Calculated properties

DFT (r2SCAN) predicts that Pd3RhY2Ge4 (P-4m2) has an unscreened free-electron (Drude) plasma energy of 4.52 eV, a lowest of the three principal unscreened plasma energies of 4.11 eV, a lowest-energy plasmon of 15.31 eV, a −ε_1/ε_2 at 633 nm of 0.38, a fraction of incident sunlight absorbed by an opaque specimen of 41 % and a T_vis of a 10 nm film of 34 %.
r2SCAN+rVV10 gives C5H8BrIN2OS (P-1) a d_NN(H–N) of 1.02 Å, a d_NN(C–H) of 1.09 Å, a d_NN(C–O) of 1.22 Å, a d_NN(C–N) of 1.32 Å, a d_NN(C–S) of 1.69 Å and a d_NN(S–I) of 2.58 Å.
DFT (r2SCAN) gives Li6NICl2 (C2/m) an electron effective mass m_e* at 6° from c of 0.41 mₑ, an electron effective mass at 6° from the normal to the bc plane of 0.44 mₑ and a b-axis electron effective mass of 0.50 mₑ.
DFT (r2SCAN) gives ZrTaCr4 (F-43m) a formation enthalpy of 0.12 eV atom⁻¹.